DFT results

Si(001) with an overlayer of SiO2 (model 3), O atom (bonded to 2 Si at 1.59 to 1.65 Å with an angle of 164°; 1.6 Å from the defect's centre; 0.3 Å into the amorphous SiO2 from the interface) at a Si dangling bond (backed by two Si and one O) (charge +1; 1.0 Å into the Si from the interface) in a stack / hybrid DFT (HSE06) (remark: one small model of the interface) / intrinsic-atomic-orbital (IAO) charge of O (ground state): -0.86 e